1. Br2 Ca2 O5 Ti2 (#139): r²SCAN+rVV10 electron effective mass mn* (density of states) 1.9 m0, effective conduction band density of states (300 K) 6.8e+19 cm^-3, CB1–CB2 separation 0.02 eV, mh 1.6 m0, m*_DOS,h 3.6 m0, Nv at 300 K 1.7e+20 cm^-3
2. LaCoRhSi2 (I-4m2): r²SCAN bare plasma frequency ωpl 3.56 eV, root-mean-square Fermi velocity 3.94 ×10⁵ m/s, ρ0 × λ 16.1 ×10⁻¹⁶ Ω m², smallest intraband plasma frequency 3.28 eV, largest intraband plasma frequency 4.05 eV, ρλ product along the best axis 13.0 ×10⁻¹⁶ Ω m²
3. hafnium iridium germanide Hf4Ir7Ge6 (#229): r²SCAN 5d orbital population per Hf atom (occupied states) 3.0, occupied Hf 5d band centre relative to EF -4.02 eV, 5d orbital population per Ir atom (occupied states) 8.0, occupied Ir 5d band centre relative to EF -4.02 eV, 4s orbital population per Ge atom (occupied states) 1.3, occupied Ge 4s band centre relative to EF -10.56 eV
4. Y5AuGa4 (P4/mmm): r²SCAN resistivity–mean free path product along the worst axis 56.5 ×10⁻¹⁶ Ω m²